DFT results

With r2SCAN+rVV10//rev-vdW-DF2, we obtain for adsorbed CH3CH(CH3)NCCH3 → adsorbed CH3C(CH3)NCCH3 + adsorbed H on θ-CuAl2(101) with Al/Cu termination (remark: not checked against measurements) a reaction energy with each species adsorbed separately of 0.79 eV.
Calculations on an O atom (neighbours Ga at 1.77 Å (which has 4 O), In at 2.13 Å (4 O), In at 2.14 Å (6 O); 2.95 Å from the defect) at an O vacancy (charge 0; the missing O was bonded to 3 Ga; nearest metals Ga at 1.5 Å, In at 2.2 Å, Ga at 2.8 Å, Ga at 2.9 Å and Ga at 3.4 Å) in amorphous In-Ga oxide (In:Ga = 1:2) with LAK ΔSCF on r2SCAN geometries (remark: not checked against measurements; a learned potential made the glass) yield a ΔE_B(O 1s) with respect to the pristine-film O average of -0.89 eV.
Calculations on a bilayer of GaSe-type Ga2SSe (Se-Ga-Ga-S from the bottom) on GaSe in AbbA BaaB stacking (sites labeled bottom to top, uppercase for anions and lowercase for cations, strained to the same lattice parameter) with HSE06 on r2SCAN+rVV10 geometries (remark: not checked against measurements) yield a valence band maximum with respect to the top-side vacuum level, at 0.17 of the Γ→K distance of -6.283 eV, a proportion of the valence-band-edge state localised in layer 1 from the bottom of 49 %, a proportion of the valence-band-edge state localised in layer 2 from the bottom of 51 %, a zone-center conduction-band minimum (CBM) measured from the upper-surface vacuum level of -3.699 eV, a layer 1 contribution to the CBM (layers counted from the bottom) of 21 % and a layer 2 contribution to the CBM (layers counted from the bottom) of 79 %.
Calculations on a gold-on-titanium substitution in rutile (titanium(IV) oxide) (magnetic moment 1 μB in charge state 0 and 0 μB in charge state -1, metastable configuration in charge states 0 and -1) with DD-r2SCAN + one-dimensional multiphonon theory with HSE06 coupling (remark: one charge is never the lowest (negative U); depends on the cell's size; the host also self-traps holes; a lower state was found; from an extrapolated curve; other routes probably dominate; depends on where the coupling is taken; such values missed their lab check badly, and real capture can be far faster) yield a hole capture cross section by direct multiphonon emission at 300 K for the defect in charge state -1 of 6.7e-22 cm².
With ωB97X-D3(BJ), we obtain for the gas-phase formation of Al(CH3)2(PH2) and H2 from AlH(CH3)2 and PH3 by protonolysis an entropy change from separated reactants to the transition state on the singlet potential energy surface at 298 K and 1 bar of -155.6 J/(mol K) and a zero-point energy correction to the activation enthalpy from separated reactants (singlet pathway) of 4.1 kJ/mol.
With rev-vdW-DF2, we obtain for the reaction Ir(MeCp)(cod)* → Ir(cyclo[C(CH2)CHCHCHCH])(cod)* + H* on Ir(111) precovered with 7.4 O per nm² (1.61 nm² cell, cod: 1,5-cyclooctadiene) (remark: this method missed its lab check on clean surfaces' barriers; includes a transfer of charge that depends on the cell, and is probably overstated) a reaction barrier measured from the adsorbed reactant of 1.03 eV.
Calculations on interstitial B in α-quartz SiO2 (space group P3221) (net spin 0 μB at charge +1 and 1 μB at charge 0, in a metastable form at charge 0) with hybrid DFT (HSE06) (remark: one charge is never the lowest (negative U); from an extrapolated curve; such barriers missed their lab check, and real ones can be far lower) yield a height of the crossing point above the initial-state minimum in the configuration coordinate diagram, electron capture at q = +1 of 0.03 eV and an electron capture barrier from Marcus theory (initial charge state +1) of 0.03 eV.
Calculations on a C atom (bonded to 3 H and Si; one of 3 alike) of intact adsorbed SiMe3Cl on bare monoclinic-phase HfO2 (001) substrate (adsorption density 0.95 nm⁻²) with HSE06 ΔSCF on r2SCAN+rVV10 geometries (remark: its lab check passed, but had no case like this; the surface is metastable, as it has a lower form; at best metastable, as a reacted form is lower; a bond of the surface opens) yield a C 1s core-level binding energy (CLBE, from the surface's pre-adsorption vacuum level, aligned to one measured peak) of 290.41 eV.
With RPBE ΔSCF on r2SCAN+rVV10 geometries, we obtain for a C atom (bonded to H, 2 C and Hf, and to Ti of the surface) of intact adsorbed HfCp(NMe2)3 on bare C54-TiSi2(001) (coverage 0.64 per nm²) (remark: not checked against measurements; the thin slab distorts; the surface is metastable, as it has a lower form; partly dissociated, with a bond stretched by over 18%; at best metastable, as a reacted form is lower) a core-level C 1s binding-energy shift (relative to C bonded to H, 2 C and Hf in gaseous HfCp(NMe2)3, after adding the adsorbate-free surface's work function) of -1.81 eV.
Calculations on the gas-phase dissociative ionization e⁻ + Ti(SiMe3)(OMe)3 → Ti(OMe)3 + SiMe3⁺ + 2 e⁻ with r2SCAN-D4//ωB97X-D3(BJ) (remark: not checked against measurements) yield a 0 K thermochemical limit for the reaction of 8.30 eV.
With r2SCAN+rVV10, we obtain for the etch step *OH + *OH → *O + H2O(g) (H2O forming from OH and a neighbouring OH; once the site has reacted with 2 HF) on bare rutile GeO2(110) (1.07 nm² cell) (remark: not checked against measurements; a better way to the gas may need less; sensitive to the slab's thickness) an energy required to desorb the volatile reaction product of 2.05 eV.
With optB88-vdW//rev-vdW-DF2, we obtain for the reaction MoO2Cl2* → MoO2Cl* + Cl* on Mo(321) precovered with 5.4 Al per nm² (1.11 nm² cell) (remark: the same calculation in rev-vdW-DF2 missed its lab check on clean surfaces' barriers; it may split as it lands) a reaction barrier measured from the adsorbed reactant of 0.53 eV.
With DFT (r2SCAN), we obtain for wurtzite AlN doped with 25% Dy on the cation sites (σ = 0, Al36Dy12N48 SQS (one configuration), homogeneous P reversal, wurtzite → h-BN-like → inverted wurtzite) (remark: not checked against measurements) a ferroelectric switching energy barrier of 258.4 meV per formula unit, an energy difference between the reversed and initial states at fixed dopant positions of 10.7 meV per formula unit and a ½ΔP on switching, c-axis component of 113.7 μC cm⁻².
With LAK on r2SCAN geometries, we obtain for an O atom (bonded to 3 Ga; 3.06 Å from the defect) at an O vacancy (charge +2; the missing O was bonded to 1 In and 2 Ga; nearest metals Ga at 1.9 Å, In at 2.2 Å, Ga at 2.3 Å, Ga at 3.2 Å and Ga at 3.3 Å) in amorphous In-Ga mixed oxide with a molar In-to-Ga ratio of 1:5 (remark: such values missed their lab check; a learned potential made the glass) an oxygen-17 quadrupolar coupling C_Q of 5.06 MHz.
Calculations on an In atom (neighbours O at 2.01, 2.10, 2.11 and 2.13 Å; nearest metal In at 3.19 Å; 2.47 Å from the defect) at an O vacancy (charge +2; the missing O was bonded to 4 In; nearest metals In at 2.3 Å, In at 2.4 Å, In at 2.5 Å, In at 2.8 Å and Zn at 3.4 Å) in amorphous In-Zn mixed oxide with a molar In-to-Zn ratio of 2:1 with DFT (r2SCAN) (remark: such values missed their lab check, which had only other elements; a learned potential made the glass) yield a ¹¹⁵In quadrupolar coupling constant C_Q of -225 MHz and an electric-field-gradient (EFG) asymmetry η of 0.88.
Calculations on a Zn atom (neighbours O at 1.88, 1.89 and 1.93 Å; nearest metal Ga at 3.07 Å; 2.64 Å from the defect) at an O vacancy (charge +2; the missing O was bonded to 1 In, 1 Ga and 1 Zn; nearest metals Ga at 2.4 Å, In at 2.5 Å, Zn at 2.6 Å, Ga at 2.8 Å and Zn at 3.3 Å) in low-density a-InGaZnO4 model with ρ = 5.24 g·cm⁻³ with HSE06 ΔSCF on r2SCAN geometries (remark: not checked against measurements; a learned potential made the glass; without the cell's charged background, about 0.2 eV higher per unit of positive charge) yield a ΔE_B(Zn 2p) with respect to the pristine-film Zn average of 0.91 eV.
With ωB97M-V/C-PCM//B3LYP-D4, we obtain for the aqueous cleavage of the Ge-Si bond of Ge(SiH3)3-SiH3 (a cluster model of SiGe) by water (helped by H3PO4) (3 further explicit waters, etchant at 1 mol/L, direct path with no adduct) (remark: this method missed its lab check; the change with temperature is unreliable; ωB97M-V's barriers for Ge and SiGe are far above those from measured etch rates) a decadic logarithm of the Eyring–Polanyi rate per bond in s⁻¹ at 80 °C with etchant at 1 mol dm⁻³ of -18.9 and a decadic logarithm of the Eyring–Polanyi rate per bond in s⁻¹ at 160 °C with etchant at 1 mol dm⁻³ of -14.5.
With DFT (LDA), we obtain for perovskite BaTiO3 with 1 Sc for Ti and 1 interstitial H in 8 formula units (lowest arrangement found, stress-free, space group P1, pseudocubic axes a ≤ b ≤ c) (remark: the same calculation in PBEsol on the r2SCAN+rVV10 structure missed its lab check) an optical relative permittivity parallel to a of 5.97, an ε_∞ along b of 5.75 and a clamped-ion dielectric constant in the c direction of 5.69.
With r2SCAN+rVV10, we obtain for the etch step HF(g) → F (on 1 Ga) + H (on 1 As) (HF splitting its H-F bond, starting over Ga and As) on bare In0.5Ga0.5As(110) slab (cell area 1.46 nm²) (remark: the alloy is an ordered stand-in) a fluorine–hydrogen separation in the transition state for the bond that breaks of 1.32 angstrom and a lower limit for the imaginary reaction-coordinate frequency of the activated complex of 806 cm⁻¹.
Calculations on the reaction Hf-O + HCl → Hf-Cl + H-O of one molecule with one Hf-O bond in Hf2Si2O5N2 in the amorphous state (before any molecule comes, for a single 1.96 Å bond picked because its product lies low, with 6 O on the attacked Hf and 2 Hf on the leaving O at 147° to the bond) with r2SCAN+rVV10 (remark: a learned potential made the glass) yield an attacked-Hf Bader charge of 2.64 e and a Bader charge of the leaving oxygen of -1.21 e.
Calculations on the gas-phase dissociation NiCl2(tmeda)⁺ → NiCl2 + tmeda⁺ (tmeda: tetramethylethylenediamine) with ωB97M-V//ωB97X-D3(BJ) (remark: not checked against measurements; a ground state's spin is unsure) yield a D(0 K) of 1.14 eV.
With PBEsol ΔSCF on HSE06 geometries, we obtain for a Si atom (bonded to 4 Si at 2.33 to 2.37 Å; 3.3 Å from the defect's centre; 7.0 Å into the Si from the interface) at interstitial H (charge +1; 9.0 Å into the Si from the interface) in a stack of SiO2 on (111) silicon (remark: atoms' shifts narrowly missed their lab check; one small model of the interface; the frozen core made Si's shifts 12% too large in test molecules) a Si 2p chemical shift relative to the same atom in the absence of the defect of 0.41 eV, an initial-state contribution to the Si 2p core-level shift relative to the same atom without the defect of 0.41 eV and a Si 2p chemical shift due to final-state effects, relative to the same atom in the defect-free system of 0.00 eV.
With ωB97M-V//r2SCAN+rVV10, we obtain for the ligand transfer F* + CH3COCl → Cl* + CH3COF, which hands Cl to a top Zn atom (originally bonded to 4 F and 1 O) on fluorine-passivated wurtzite ZnO(10-10) with 11.9 fluorine atoms per nm² (1.34 nm² supercell) (remark: not checked against measurements; other bonds change too; the surface is metastable, as it has a lower form) an E_ads before reaction (negative = bound) of -0.83 eV.
With PBEsol (partly with r2SCAN force constants) + T-matrix and Boltzmann transport, we obtain for Zr on In's site in wurtzite InN (space group P63mc) (charge +1, no free-carrier scattering, 1e20 defects/cm³) (remark: the same calculation in r2SCAN missed its lab check on dopants that give free carriers; the defect's scattering is probably a little low; the host's gap nearly or wholly closes in this functional) a phonon thermal conductivity normal to the c-axis at 300 K of 78.1 W/m-K and a κ_ph(300 K) along c of 83.3 W/m-K.